First-principles data

Task: estimate the r²SCAN+rVV10 result for the reaction Si-CH3 + H2S → Si-SH + CH4 of one molecule with one Si-CH3 bond in methyl-terminated OSG (SiCOH) with Me/Si = 1.0 (Si$_{22}$C$_{22}$O$_{33}$H$_{66}$ cell) (in the cleavage product of one 1.84 Å bond selected for a low-lying TS, attacked Si originally coordinated to 3 O and 1 C, departing C to 3 H and 1 Si at 111°, 111° and 112° relative to that bond) (remark: the glass is a bond-switching model).
Answer: distance from the molecule-derived S to the attacked Si site 2.12 Å